crystal & symmetry & functional & result \\
\hline
Sr₂Rh₂P & #15 & r2SCAN meta-GGA & ΔHf -0.75 eV atom⁻¹ \\
Ca₃CoRhO₆ & #2 & r2SCAN+U & second-order elastic constant C44 57.4 GPa; second-order elastic constant C55 62.8 GPa; second-order elastic constant C66 61.9 GPa; second-order elastic constant C14 8.4 GPa; second-order elastic constant C15 6.4 GPa; second-order elastic constant C16 6.7 GPa \\
YB₅O₉ & #14 & r2SCAN meta-GGA & n(Y 4d) per atom summed over filled states 1.0; occupied Y 4d band center relative to the valence band maximum -2.86 eV; n(B 2p) per atom summed over filled states 1.1; occupied B 2p band center relative to the valence band maximum -5.27 eV; n(O 2p) per atom summed over filled states 4.9; occupied O 2p band center relative to the valence band maximum -3.20 eV \\
TiMoGe & Pnma & r2SCAN meta-GGA & Mo–Ge nearest-neighbor distance 2.53 angstrom; Ti–Ge nearest-neighbor distance 2.64 angstrom \\